formula; symmetry; system; method; remark; total magnetization of the cell [Bohr magnetons]; largest single-site spin moment (m_max) [Bohr magnetons]
TlCrC2O6; R-3; neutral C vacancy, 30-atom cell; PBEsol; -; 5; 1.338
Bi₂S₂Se; -; As at the Se position in a sheet, 1/7 substitution; r²SCAN+D4; -; 1; 0.294
M-fergusonite lutetium niobate; -; Mn at the Nb position, x_Mn = 12.5%; r²SCAN+rVV10; -; 2; 1.623
NbRb₃SeTe₃; #160; neutral Nb vacancy defect, 32-atom supercell; AM05; -; 0.999; 0.152
Mn₇Cr₂Hf₃; #12; neutral Mn-on-Hf antisite (20-fold site), 36-atom supercell; r2SCAN; doubtful: the cell may not be fully relaxed; 44.16; 4.162
chalcopyrite CuGaTe2; I-42d; Co substituting for Cu, 1 in 8; PBEsol; -; 2; 1.477
Cr₅Te₆Se₂; #12; Co at the Cr position (next to 1 Cr, 1 Se and 5 Te), 1/10 substitution; HSE06; -; 25.89; 3.429
FeLa₂LiO₆; #148; Lu at the La position, 1/8 substitution; r2SCAN; not the ground state; 12; 2.453